Simulation summary

Within DFT (LDA), TiSnS4 in P-3m1 (+0.8% biaxial strain in the (0001) plane) is found to have an energy relative to the unstrained structure of 1.384 meV per atom and an average in-plane stress (tensile positive) of 1.399 GPa.